| Crystal | Space group | System | Method | Remark | Result |
|---|---|---|---|---|---|
| amorphous InGaZnO4 with a low mass density of 5.53 g cm⁻³ | - | O atom (of a hydroxyl; neighbours Zn at 2.05 Å (which has 4 O), In at 2.12 Å (5 O); H at 0.967 Å; 0.97 Å from the defect) at interstitial H (charge +1; as a hydroxyl; nearest metals In at 2.5 Å, Zn at 2.6 Å, Zn at 2.8 Å, Ga at 2.9 Å and Zn at 3.2 Å) | r2SCAN ΔSCF | a learned potential made the glass; without the cell's charged background, about 0.2 eV higher per unit of positive charge | O 1s binding energy relative to the average for oxygen in the defect-free film 1.35 eV |
| amorphous In-Zn oxide (In:Zn = 1:2) | - | O atom (neighbours Zn at 1.96 Å (which has 4 O), Zn at 1.99 Å (4 O), In at 2.20 Å (5 O), In at 2.26 Å (6 O)), defect-free, quenched sample 2 | HSE06 ΔSCF on r2SCAN geometries | not checked against measurements; a learned potential made the glass | O 1s binding energy relative to the average for oxygen in the defect-free film 0.18 eV |
| α-quartz SiO2 | P3221 | As on Si's site next to N on O's site, charge 0, atom: O with 1 Si at 1.64 Å and 1 As at 1.72 Å, 1.7 Å from the defect | r2SCAN ΔSCF | such values missed their lab check | O 1s binding energy shift with respect to the pristine bulk 0.21 eV; initial-state component of the oxygen 1s XPS chemical shift, referenced to the defect-free host 0.81 eV; core-hole screening component of the oxygen 1s XPS chemical shift vs. the defect-free crystal -0.60 eV |
| β-gallia | - | magnesium-vacancy pair (Mg(Ga)–V(O)), charge +1, on the O site with 4 Ga at 1.87 to 2.08 Å and the Ga site with 6 O at 1.94 to 2.08 Å, atom: O with 2 Ga at 1.81 Å and 1 Mg at 1.91 Å, 1.9 Å from the defect | r2SCAN ΔSCF | such values missed their lab check | O 1s core-level shift relative to the same site in the perfect crystal -0.25 eV; O 1s XPS chemical shift vs. the mean of all oxygen sites in the defect-free crystal -0.13 eV; initial-state contribution to the O 1s core-level shift relative to the same site in the perfect crystal -0.46 eV; final-state contribution to the O 1s core-level shift relative to the same site in the perfect crystal 0.21 eV |